Calculated properties

Within ωB97M-V//ωB97X-D3(BJ), the gas-phase DEA reaction Ru(O)H + e⁻ → RuO + H⁻ (remark: not checked against measurements) is found to have a thermochemical threshold energy at 0 K of 2.02 eV.
the gas-phase reaction Ru(dmpd)2 → Ru(dmpd) + dmpd (dmpd: 2,4-dimethylpentadienyl) was studied in PBE0-D3(BJ) (remark: not checked against measurements), where its bond dissociation enthalpy at 298 K equals 449.7 kJ/mol and its reaction entropy at 298 K and 1 bar equals 250 J/(mol K).
Within LAK + defect scattering theory, N_i in orthorhombic Ru2Si (No. 62) (remark: not checked against measurements) is found to have a residual resistivity in the dilute limit (averaged over directions) of 31.4 μΩ cm per at.%.
Within r2SCAN-D4/SMD//B3LYP-D4, the aqueous cleavage of the Si-N bond of Si(NH2)2F-NHSiH3 (a cluster model of silicon nitride) by water (4 further explicit waters, in pure water, associative path) (remark: this method missed its lab check; ωB97M-V's Si-N barriers are far below those from measured etch rates) is found to have a Gibbs energy barrier at 25 °C (largest rise from the reactants or any minimum reached first) of 45.0 kJ/mol and a log10 of the Eyring rate per bond in s⁻¹ (25 °C, in pure water) of 4.9.
Within a mean-field microkinetic model on RPBE//rev-vdW-DF2 (worse than guessing on published processes), thermal ALD of Mo on Mo(110) from Mo(PhMe)2, then O3, then H2 (doses: 10 Pa for 2 s then 100 Pa for 10 s then 100 Pa for 10 s, with 5 s purges) (remark: this model missed its lab check; depends on steps whose barriers are unknown; the model has no sink for the precursor's carbon, so any that stays limits growth; saturation is unsure, as dense layers rebuild the surface; no growth of Mo; that may be false, as this functional puts deposition too far uphill) is found to have a net Mo growth per cycle (400 °C) of 0.015 atoms/nm².
Within HSE06 + Boltzmann transport with a constant mean free path, orthorhombic OsB2 (No. 59) (r2SCAN structure, axes a < c < b) (remark: not checked against measurements) is found to have a transverse orbital magnetoresistance Δρ/ρ (averaged over three axes, with field times mean free path at 100 T nm) of 0.48 %, a transverse orbital magnetoresistance Δρ/ρ (averaged over three axes, with field times mean free path at 1000 T nm) of 21 %, a longitudinal orbital magnetoresistance Δρ/ρ (averaged over three axes, with field times mean free path at 100 T nm) of 0.12 % and a longitudinal orbital magnetoresistance Δρ/ρ (averaged over three axes, with field times mean free path at 1000 T nm) of 4.3 %.
the gas-phase reaction Mo(O)HCl2 → MoOCl + HCl was studied in transition-state theory on r2SCAN-D4//PBE0-D3(BJ) (remark: not checked against measurements; the saddle lies below the separated products; the products need a change of spin), where its log10 of the high-pressure rate constant in s⁻¹ (200 °C) equals -13.2, its log10 of the high-pressure rate constant in s⁻¹ (300 °C) equals -8.5 and its log10 of the high-pressure rate constant in s⁻¹ (400 °C) equals -5.2.
Within r²SCAN, layered hexagonal AlN doped with 50 cat% Er, held flat (stress-free, one quasi-random Al24Er24N48 cell) (remark: not checked against measurements) is found to have an energy relative to the wurtzite phase of 146.2 meV per formula unit.
gaseous TiCl(NMe2)⁺ (doublet, cation of: chloro(dimethylamido)titanium) was studied in ωB97X-D3(BJ), where its zero-point energy equals 2.279 eV.
the gas-phase dissociative electron attachment e⁻ + Se(SMe)2 → Se(SMe) + SMe⁻ was studied in B2GP-PLYP-D3(BJ)//ωB97X-D3(BJ) (remark: not checked against measurements), where its thermochemical threshold energy at 0 K equals 0.35 eV.
Within r2SCAN ΔSCF, an In atom (neighbours O at 2.05, 2.06, 2.13, 2.17 and 2.20 Å; nearest metal Ga at 3.07 Å) in amorphous oxide of In and Ga in the atomic ratio 1:1 (defect-free, quenched sample 2) (remark: not checked against measurements; a learned potential made the glass) is found to have a core-level In 3d binding-energy shift (relative to its element's mean in the defect-free film) of -0.13 eV.
Within DFT-LDA, an anatase cell of 24 TiO2 units in which aluminum replaces 2 of the titanium atoms and 1 oxygen atom is missing (lowest arrangement found, stress-free, space group P2/m, the ideal anatase cell's axes a ≤ b, single domain at 0 K and fixed strain) (remark: the same calculation in r2SCAN+rVV10 missed its lab check) is found to have a permittivity between fields of ±1 MV/cm (along b) of 47.3, a polarization induced by 1 MV/cm (along b) of 4.10 μC/cm² and an energy density stored at 1 MV/cm (along b) of 2.05 J/cm³.
Within r2SCAN+rVV10, AlMe2Cl adsorbed on fluorinated bixbyite Y2O3(111), with 9.3 F per nm² (coverage 0.52 per nm², intact) (remark: not checked against measurements; one of several forms of this termination) is found to have an adsorption energy (against half a free [AlMe2Cl]2 molecule) of -1.94 eV.
a Si dangling bond backed by two Si and one Ge near the interface of the HfO2/SiO2 stack on Si0.75Ge0.25(001) strained to Si (0.4 Å into the Si0.75Ge0.25 from interface 1, the upper (001) face of Si0.75Ge0.25 against SiO2, total charge +1, reaction: Si-H → bare Si + H in a nearby bond) was studied in r²SCAN (remark: one path at one site in one model; the products have a lower arrangement; only H's modes are counted; the same calculation in HSE06 missed its lab check), where its zero-point correction to the forward barrier (with hydrogen) equals -0.070 eV, its zero-point correction to the forward barrier (with deuterium) equals -0.050 eV, its zero-point correction to the reverse barrier (with hydrogen) equals -0.082 eV, its zero-point correction to the reverse barrier (with deuterium) equals -0.058 eV, its zero-point correction to the reaction energy (with hydrogen) equals 0.012 eV and its zero-point correction to the reaction energy (with deuterium) equals 0.008 eV.
The ligand transfer F* + SiCl2(CH3)2 → Cl* + SiFCl(CH3)2, which hands Cl to a top In atom (originally bonded to 3 O and 3 F) on fluorinated (111) surface of cubic bixbyite In2O3, 3.4 F atoms/nm² (1.78 nm² cell) was studied in r2SCAN+rVV10, where its Cl-In distance at the transition state (a bond that the reaction forms) equals 3.81 Å, its Si-F distance at the transition state (a bond that the reaction forms) equals 2.01 Å, its Si-Cl distance at the transition state (a bond that the reaction breaks) equals 2.25 Å, its F-In distance at the transition state (a bond that the reaction breaks) equals 2.35 Å and its lower bound on the transition state's imaginary frequency equals 116 cm-1.
An O atom (bonded to 1 O at 1.44 Å, 1 Si at 1.76 Å and 1 Hf at 2.22 Å; 4.1 Å from the defect's centre; 0.5 Å into the monoclinic HfO2 from the interface) at an O vacancy with 2 La in place of 2 Hf beside it (charge +2; 1.0 Å into the monoclinic HfO2 from the interface) in a stack of (001)-oriented monoclinic HfO2 on amorphous SiO2 was studied in HSE (remark: one small model of the interface), where its intrinsic-atomic-orbital (IAO) charge of O (ground state) equals -0.43 e.
Within r2SCAN+rVV10, the band of the rock of NH2 bonded to Si (3 modes per cell) at the reacting site before the step N-H* + Hf(OMe)4 → N-Hf(OMe)3* + MeOH on (0001) surface of β-Si3N4 bearing 6.0 NH2 and 6.0 NH per square nanometer (1.5 nm² cell) (remark: not checked against measurements; less sure, as it couples to atoms that were held) is found to have an infrared intensity (per cell, field normal to the surface) of 7.5 km/mol.
Within optB88-vdW//rev-vdW-DF2, an adlayer of Cp on Ru/Si-terminated CsCl-type RuSi(110) (1.7 nm² cell) (remark: not checked against measurements) is found to have a mean formation energy per adsorbate (4.1 per nm², against CH4(g) and H2(g)) of 5.56 eV and a mean formation energy per adsorbate (4.7 per nm², against CH4(g) and H2(g)) of 5.87 eV.
the reaction AlCl* → Al* + Cl* on Al-terminated Al3Ti(110) was studied in r2SCAN+rVV10//rev-vdW-DF2 (remark: this method puts whole depositions too far uphill), where its reaction energy (each species adsorbed separately) equals 0.35 eV.
Within optB88-vdW//rev-vdW-DF2, the conversion of Co(CO)4(g) + SiH2I2(g) into CoSi(s) + 4 CO(g) + 2 HI(g) (remark: this method missed its lab check, putting depositions too far uphill) is found to have an electronic reaction energy of 2.52 eV, a reaction free energy with each gas at 1 bar (200 °C) of -0.15 eV, a reaction free energy with each gas at 1 bar (300 °C) of -0.65 eV and a reaction free energy with each gas at 1 bar (400 °C) of -1.14 eV.
the elementary step CNH* + * → CN* + H* on Ru(10-11) was studied in RPBE//rev-vdW-DF2, where its activation barrier from the adsorbed reactant equals 0.74 eV.
C on S's site in free-standing monolayer GaS was studied in r2SCAN+rVV10 (remark: such values missed their lab check), where its transition level above valence band (0/-1) equals 1.44 eV, its transition level below conduction band (0/-1) equals 1.37 eV, its transition level relative to the vacuum level (0/-1) equals -5.05 eV, its transition level above valence band (-1/-2) equals 3.44 eV, its transition level below conduction band (-1/-2) equals -0.63 eV and its transition level relative to the vacuum level (-1/-2) equals -3.06 eV.
gaseous BMe2(OAc)⁺ (doublet, cation of: (acetato)dimethylborane) was studied in ωB97X-D3(BJ), where its shortest B-C distance (center to ligand) equals 1.659 Å, its longest B-C distance (center to ligand) equals 1.670 Å, its B-O distance (center to ligand) equals 1.513 Å, its C-B-C angle equals 98 degrees, its smallest C-B-O angle equals 118 degrees and its largest C-B-O angle equals 119 degrees.
a single Al adatom on clean NiAl(110) was studied in r2SCAN+rVV10 (remark: this method missed its lab check on barriers), where its hopping diffusion barrier in the easiest direction equals 0.385 eV and its hopping diffusion barrier in the second easiest direction equals 0.626 eV.